Simulation summary

| crystal | symmetry | case | theory | remark | result |
|---|---|---|---|---|---|
| YSc2Pd4Zn | R-3m | Ga substituting for Zn, 1 in 4 | r²SCAN+rVV10 | - | electronic DOS in a window of about ±0.4 eV centered on the Fermi energy 0.587 states/eV per atom |
| Sc5Al3N8 | P4mm | neutral Al vacancy (site 2 of 2), 32-atom cell | GGA-PBEsol | doubtful | total spin moment per cell 0.999 μ_B |
| TaRu3 | #12 | - | r²SCAN | - | a-axis length 5.452 Å; unit cell dimension b 5.452 Å; c 8.293 Å |
| KNa2P (110) surface | #225 | 5.1 Å thick film | HSE06 | - | surface energy γ 0.28 J m-2 |